| crystal | case | method | remark | reaction energy (each species adsorbed separately) [eV] |
|---|---|---|---|---|
| Me-amd* + H2O* → HMe-amd* + OH* on the Cu(111) surface | HMe-amd: N,N'-dimethylacetamidine, Me-amd: N,N'-dimethylacetamidinate | r2SCAN+rVV10//rev-vdW-DF2 | not checked against measurements | -0.09 |